ordered Hf0.75Ti0.25P (P3m1) | r²SCAN | elastic modulus c11 232 GPa | elastic modulus c12 95.7 GPa | elastic modulus c13 104 GPa | elastic modulus c33 272 GPa | elastic modulus c44 137 GPa | elastic modulus c14 3.8 GPa
Cl8KScSn2 (P-1) | r2SCAN+rVV10 | average Bader volume of K 21.5 Å³ | average Bader volume of Sc 9.6 Å³ | average Bader volume of Sn 23.7 Å³ | average Bader volume of Cl 30.5 Å³
Ag2Cr3TaS8 (P1) | r2SCAN shifted to the HSE06 gap | computed absorption onset energy minus bandgap 0.31 eV | absorption threshold for vertical transitions at α = 10 μm⁻¹ 2.17 eV | optical absorption coefficient for vertical transitions at a wavelength of 589 nm 7.3 per μm | η_max of an ideal 0.5 μm thick solar cell (direct transitions only) 22.9 %
K2PbTe6Th2 (C2/m) | r2SCAN+rVV10 | energy spacing of the two uppermost valence bands 0.14 eV